Calculated properties

## Ga2Al3P3As2 (space group Cm)
PBE results
remark: doubtful
electron effective mass m*: 0.36 mₑ